DFT results

DFT (r2SCAN) run on ruthenium silicide RuSi (Pm-3m, cubic), in uniaxial strain normal to (100), lateral lattice held (remark: run without spin, though a magnetic state lies lower at the highest stress; past the first instability in r2SCAN) finished: bond length d of the most stretched Ru–Ru pair at a tensile strain of 12% = 3.263 Å, bond length d of the most stretched Ru–Ru pair at a tensile strain of 15% = 3.350 Å, bond length d of the most stretched Ru–Ru pair at a tensile strain of 18% = 3.438 Å, bond length d of the most stretched Ru–Ru pair at a tensile strain of 21% = 3.525 Å, bond length d of the most stretched Ru–Ru pair at a tensile strain of 24% = 3.612 Å, bond length d of the most stretched Ru–Ru pair at a tensile strain of 27% = 3.700 Å
DFT (r2SCAN) run on Ru (P6₃/mmc, hexagonal), ordered substitutional alloy with Hf occupying 1/16 of the Ru sites, neutral Ru15Hf cell of symmetry P-6m2, in tension along [0001], other stresses relaxed (remark: run without spin, though a magnetic state lies lower at the highest stress) finished: bond length d of the most stretched Ru–Ru pair at a tensile strain of 12.5% = 3.050 Å, bond length d of the most stretched Ru–Ru pair at a tensile strain of 15% = 3.148 Å